freestanding (110)-oriented cubic Fm-3m HfO2 thin film with a thickness of 8 cation layers, 3 H2O adsorbed on each surface per 36 Å² cell by r²SCAN+rVV10 (remark: not checked against measurements) → energy of the crystal that it was cut from relative to the bulk monoclinic (P21/c) phase 203.1 meV per cation